- Ti$_2$RuPd (#225): GGA-PBE enthalpy of formation -0.6 eV atom⁻¹
- BaSiO$_3$ (barium metasilicate) (#82): r2SCAN meta-GGA enthalpy of formation -3.1 eV atom⁻¹; vs experiment: BaSiO3 (P212121): formation enthalpy = -1623.6 kJ/mol (298 K)
- NaYBe$_2$F$_8$ (#82): HSE06 hybrid DFT net magnetic moment μ 0.0 μB/atom
- CsMnAs (#129): GGA-PBE cell volume per atom 38 A^3/atom
- Na$_5$InS$_4$ (#18): r2SCAN meta-GGA cell volume per atom 24 A^3/atom
- CaSnN2 (I-42d): r2SCAN meta-GGA net magnetic moment μ 0.0 μB/atom
- Ac$_3$CmSb$_4$ (#139): r2SCAN meta-GGA mass per unit volume 7.81 g/cm³, formation energy ΔE$_{cp}$ relative to the most competing phases 36 meV per atom, crystal binding energy relative to isolated atoms 4.47 eV atom⁻¹, density of states at the Fermi level 0.02 per eV per atom
- AuCrS2 (P63/mmc): r2SCAN meta-GGA average altermagnetic spin splitting 0.014 eV, energy by which the lowest altermagnetic ordering is favored over its best non-AM competitor 3.7 meV per magnetic atom
- Ba$_3$Sn$_2$O$_7$ (#139): HSE06 hybrid DFT computed band gap 3.5 eV
- MgZrGe (P4/nmm): r2SCAN meta-GGA bulk modulus B$_0$ 95 GPa
- Be$_2$(BH$_4$)F$_3$ (#14): r2SCAN+rVV10 energy per unit area required to peel a layer from the bulk 9.2 meV/Å^2, depth of the highest occupied state below the vacuum level in an isolated layer 8.67 eV, 2D magnetization M$_{2D}$ of a freestanding layer 0 μB per nm², computed difference between the minimum direct gap and the fundamental band gap of the freestanding monolayer 0.02 eV, computed E$_g$(monolayer) − E$_g$(bulk) 0.09 eV
- KCdCl3 (R-3): r2SCAN+rVV10 cell volume per atom 28 A^3/atom